Task: estimate the r²SCAN result for hexagonal SiY₂ (space group P6̄2m).
Answer: closest Y–Si contact distance 2.92 Å

Task: estimate the r²SCAN+rVV10 result for monoclinic ordered Na₁.₅Li₀.₅PuTe₃ (space group C2/m).
Answer: net magnetization 0.00 μB per atom